Formula	System	Functional	Magnetic moment [μB per atom]
CrPCl	sheet, +2% uniaxial strain in its plane, at right angles to a shortest lattice vector	GGA-PBEsol	0.67